DFT results

Task: estimate the WC result for LiCuAl2 in No. 225 (using the LiPdAl2 cell parameters).
Answer: lowest optical phonon at the zone centre (negative if imaginary) 168.9 cm⁻¹

Task: estimate the MACE-MPA-0+D3(BJ) (machine-learned potential) result for AlSb.
Answer: bulk modulus 62 GPa
When it is measured, the bulk modulus is 57 GPa (zincblende, EDXD).

Q: What does SCAN give for BiFe2SbO6 in No. 8 (remark: doubtful: it includes the strain energy of another functional's geometry)?
A: The formation energy is -1.44 eV/atom.

Q: What does GGA-PBEsol give for Cd4Mg3ZnTe8 in No. 119 (1 GPa)?
A: The change in volume is -2.312 %.